First-principles data

crystal	symmetry	case	theory	remark	result
(10-14) surface of MgCl2	-	reaction Mg(NMe3)* + 2 Cl* → Mg vacancy + MgCl2(NMe3)(g) at a top Mg atom (originally bonded to 5 Cl), cell area 1.56 nm²	r2SCAN+rVV10	not checked against measurements	ΔE_des of the etch product 3.10 eV
TiN(100) + 5.6 Cl/nm² (adsorbed on the bare surface)	-	reaction Cl(g) → Cl(surface), cell area 0.71 nm²	r2SCAN+rVV10	not checked against measurements	integral reaction energy at this coverage, averaged from zero coverage -3.92 eV
gaseous Al(CH2Ph)Cl2	-	name: (benzyl)dichloroaluminium	ωB97M-V//ωB97X-D3(BJ)	-	E(cation, optimized) − E(cation, neutral geometry) -0.40 eV
amorphous Ta2O5 with 4.7 OH/nm²	-	reaction O-H* + MoO2Cl2 → O-MoO2Cl* + HCl at a full inhibitor layer of (dimethylamino)trimethylsilane (bound by SiMe3(NMe2) + H* → SiC3H9* + C2H7N; 3.9 per nm²), supercell area of 1.27 nm²	r2SCAN+rVV10	not checked against measurements; from a constrained structure, not a true saddle; one patch of a glass that a learned potential made; the constraint may raise the top; the slab has a lower form; the true top may be higher	apparent activation energy relative to the separated reactants 2.05 eV; Ea from the adsorbed state 2.45 eV; ΔE‡ shift of the TS level by the inhibitor (inhibited − uninhibited, best site on each) 3.30 eV
zinc-blende GaP	F-43m	Si on P's site	HSE06	not checked against measurements	zero-phonon line energy E_ZPL for capture of an electron by the defect with charge 0 1.93 eV; lattice relaxation energy for electron capture by the 0 charge state 0.20 eV; avg. phonon energy (e⁻ capture at q = 0) 37 meV; lower-bound estimate of the Huang–Rhys parameter S for electron trapping in charge state 0 5.3; classical electron capture barrier ΔEb (initial charge 0) 3.83 eV; photoluminescence peak energy for radiative recombination of a conduction-band electron with the defect in charge state 0 1.74 eV
transition state of the gas-phase oxidative addition Ir(acac)(cod) + HCl → IrH(acac)(cod)Cl	-	singlet path; acac: acetylacetonate, cod: 1,5-cyclooctadiene	ωB97X-D3(BJ)	-	r_Cl–H (breaking bond) 1.65 Å; Cl-H Mayer bond order (breaking bond) 0.38; interatomic distance R(Ir-Cl) of the incipient bond 2.63 Å; Mayer bond order between the bond-forming Ir and Cl atoms 0.48; interatomic distance R(Ir-H) of the incipient bond 1.63 Å; Mayer bond order between the bond-forming Ir and H atoms 0.54
reaction HCOOH* + Cl* → HCOO* + HCl* on the Mo(321) surface	-	-	harmonic transition-state theory on r2SCAN+rVV10//rev-vdW-DF2	the same calculation in rev-vdW-DF2 missed its lab check on barriers	common logarithm of the rate constant of the forward reaction in s⁻¹ per site, at 200 °C and unit coverages -3.5; common logarithm of the rate constant of the forward reaction in s⁻¹ per site, at 300 °C and unit coverages -0.6; common logarithm of the rate constant of the forward reaction in s⁻¹ per site, at 400 °C and unit coverages 1.4; log10(k_rev/s⁻¹) at 300 °C, per site at unit coverages 10.8
SiGe oxide etching by aqueous HF plus H3O⁺ (cluster SiF3-OGe(OH)3, Si-O bond broken)	-	associative reaction path, 1 M etchant as a preformed complex, 3 added explicit waters	PBE0-D3(BJ)/SMD//B3LYP-D4	this method missed its lab check	effective activation Gibbs energy at 25 °C (maximum rise above the lowest preceding minimum, reactants included) 39.8 kJ mol⁻¹; log10 of the Eyring rate constant per bond (s⁻¹) at 25 °C and 1 M preassociated etchant 5.8
Si-precovered Ru(0001) (11.8 Si per nm²) with adsorbed SiH3SiH2	-	A = 1.02 nm²	rev-vdW-DF2	this method missed its lab check on clean surfaces; the surface itself rearranges; the layer rearranges into a lower form than its reference	formation energy referenced to gas-phase SiH4 and H2 -1.09 eV
gas-phase dissociation MoCl3(NCMe)⁻ → MoCl2(NCMe)⁻ + Cl	-	NCMe: acetonitrile	ωB97M-V//ωB97X-D3(BJ)	not checked against measurements; a ground state's spin is unsure	dissociation energy at 0 K 3.63 eV
F-substituted O site in an a-SiO2 stack with Mo(110) electrodes on both sides and 1.8 more O per square nanometre	-	3.2 Å from the electrode's outer plane at interface 1, in the amorphous SiO2, at a site bonded to 2 Mo + 1 Si, 8.9×10¹³ per cm²	r²SCAN	one site in one model; the defect moves or rebonds away from this site; includes another atom's leaving its site	number of electrons transferred from the defect to the electrode (Bader) -0.17; nearest-neighbour distance of the F atom (F–Si) 1.61 Å; qB(F), the net Bader charge -0.89 e
a 2-atom Ni cluster on bare MgO(100)	-	unreacted with the surface	PBEsol	the same calculation in r2SCAN+rVV10 missed its lab check	energy of the heaped or upright form less the flat-lying form 0.44 eV
gaseous Fe(C4H6)	-	name: (butadiene)iron	B2GP-PLYP-D3(BJ)//ωB97X-D3(BJ)	not checked against measurements; spin-contaminated	adiabatic ionization energy (AIE) 6.40 eV
gas-phase DI channel e⁻ + HfOCl2 → 2e⁻ + HfOCl⁺ + Cl	-	-	CCSD(T)//ωB97X-D3(BJ)	not checked against measurements	thermodynamic threshold (T = 0 K) 12.58 eV
gaseous SiFI2⁺	-	cation of: fluorodiiodosilyl radical	ωB97M-V//ωB97X-D3(BJ)	-	ground-state spin multiplicity (2S + 1) 1
Ir(111), with a quarter layer of O in fcc hollows (2×2)	-	N atom (bonded to O of the surface) of reacted NF3 (split into NO (with O from the slab, with no bond to the surface) and 3 × F (on Ir)), coverage 0.98 per nm²	r2SCAN on r2SCAN+rVV10 geometries	other products may be lower	N Bader charge (ground state) 1.06 e; Bader charge of N with the core hole (hole charge included) 0.14 e; adsorbate Bader electron gain in the core-hole state (overstates charge transfer) 1.85